Crystal, Symmetry, System, measured, Functional, Remark, Result
Ti₂Bi₂Sr₂OF₂, I4/mmm, -, -, r²SCAN, -, volume per atom 20 A^3/atom
AlRu₂B₂, Cmmm, -, -, GGA-PBE, -, computed band-gap energy 0.0 eV
CsRb2I2Br, I4/mmm, -, -, r2SCAN+rVV10, -, enthalpy of formation -1.8 eV/atom
AgCeSi₂, Cmcm, -, -, GGA-PBE, -, theoretical density 6.49 g/cm^3; E_hull (compound itself excluded from the hull) -5 meV atom⁻¹; cohesive energy of the solid 4.51 eV/atom; DOS at the Fermi level 1.22 per eV per atom
Ga₂Ni₄FeMn, R3̄m, -, -, r²SCAN, -, magnetic moment 1.1 μB per atom
BeH₂B₂O₅, P1, -, -, r2SCAN0, -, computed E_g (direct) 10.66 eV; theoretical density 2.87 g/cm^3; E_hull (compound itself excluded from the hull) 50 meV atom⁻¹
Mn₂Bi₂Sr₃O₉, Fmm2, -, -, r²SCAN, -, theoretical density 6.72 g/cm^3; E_hull (compound itself excluded from the hull) 80 meV atom⁻¹; cohesive energy of the solid 4.86 eV/atom; DOS at the Fermi level 0.11 per eV per atom
Ti₁₆Ge₇C₆, P3m1, -, -, r²SCAN, the magnetic order is undecided, maximum atomic magnetic moment μ_max 0.07 Bohr magnetons; J_s 0.00 T; absolute DOS spin polarization at E_F 1 %; FM stabilisation energy against the most favourable competing order 0.0 meV per magnetic atom
BiAgCa₂, P2₁/m, -, -, r2SCAN+rVV10, -, computed E_g (direct) 0.67 eV
InZnTi₂, Fm3̄m, -, -, r²SCAN, the magnetic order is undecided, magnetic moment 0.2 μB per atom
Ga₂NiCo, P4/mmm, -, -, r²SCAN, -, theoretical density 9.02 g/cm^3; E_hull (compound itself excluded from the hull) 44 meV atom⁻¹; cohesive energy of the solid 4.03 eV/atom; DOS at the Fermi level 0.40 per eV per atom
HgYCsO₃, Cmcm, -, -, an optimally tuned hybrid (PBE-based), -, tuned amount of Fock exchange in the short range 19.9 %; Wannier spread Ω of the orbital used for tuning 2.07 Å²
RhCr₃N, Pm3̄m, -, -, r²SCAN, -, magnetic moment 0.0 μB per atom
Cs₂P₄O₁₁, C2, -, -, r²SCAN, -, high-frequency dielectric constant ε_∞ (r2SCAN) 2.21
BaCsAs₂P₅, P2₁/m, NM calculation, -, r2SCAN+rVV10, -, computed E_g (direct) 1.41 eV
Co₃FeY₂, P6₃/mmc, -, -, GGA-PBE, -, magnetic moment 0.8 μB per atom
Al₂Sc₃Li, P3̄m1, -, -, GGA-PBE, -, enthalpy of formation -0.3 eV/atom
TiVF6, R-3, -, -, r2SCANh, -, computed band-gap energy 1.2 eV
CuNiSrGe₂, I4̄m2, -, -, r²SCAN, -, shear elastic modulus 40 GPa; Young's modulus (Y) 103 GPa
ReFeCa₂O₆, P2₁/c, -, -, r²SCAN, -, enthalpy of formation -2.4 eV/atom
FeNaP, P4/nmm, -, -, r²SCAN, -, theoretical density 3.57 g/cm^3; E_hull (compound itself excluded from the hull) -70 meV atom⁻¹; cohesive energy of the solid 3.53 eV/atom
mercuric iodide, C2/m, -, "HgI2 (α, tetragonal, P42/nmc): formation enthalpy = -105 kJ/mol, or -0.363 eV/atom", r2SCAN+D4, -, enthalpy of formation -0.3 eV/atom
CsPbI3, R-3, -, -, r2SCAN+rVV10, -, theoretical density 4.80 g/cm^3; E_hull (compound itself excluded from the hull) 72 meV atom⁻¹; cohesive energy of the solid 2.77 eV/atom
BaRh4O8, I4/m, -, -, GGA-PBE, -, enthalpy of formation -1.1 eV/atom
CsCuCl3, P4/m, -, -, r2SCAN+rVV10, -, theoretical density 2.60 g/cm^3; cohesive energy of the solid 3.14 eV/atom
CaMg3Se4, Pm, -, -, HSEsol, -, enthalpy of formation -1.5 eV/atom
Mn₃Cs₄F₁₃, P4/mmm, -, -, r²SCAN, -, maximum atomic magnetic moment μ_max 3.28 Bohr magnetons; J_s 0.40 T; absolute DOS spin polarization at E_F 100 %; FM stabilisation energy against the most favourable competing order 1 meV per magnetic atom
kappa-AlCo₃C, Pm3̄m, NM calculation, -, r²SCAN, -, volume per atom 10 A^3/atom
HfLu₂CaO₆, Pmn2₁, NM calculation, -, r²SCAN, -, volume per atom 12 A^3/atom
MoVCoO₆, P4̄2₁m, -, -, r²SCAN, -, theoretical density 5.38 g/cm^3; E_hull (compound itself excluded from the hull) 42 meV atom⁻¹; cohesive energy of the solid 5.62 eV/atom
Ca2Mn5Sn3, I4/mmm, -, -, r²SCAN, -, volume per atom 22 A^3/atom
AuNbI6, C2/c, -, -, r2SCAN+rVV10, -, magnetic moment 0.0 μB per atom